Computed values

compound  case  method  result
PH(ads) on RuAl(100) with Al termination  -  rev-vdW-DF2  shortest P-Al distance (adsorbate P, surface Al) 2.52 Å; shortest P-Ru distance (adsorbate P, surface Ru) 2.66 Å; shortest H-Al distance (adsorbate H, surface Al) 1.94 Å; P-H bond length of the adsorbed species 1.52 Å
PH3(ads) on clean Al(111)  molecular adsorbate, areal density 0.91 nm⁻²  RPBE  shortest adsorbate–surface P–Al distance 2.65 Å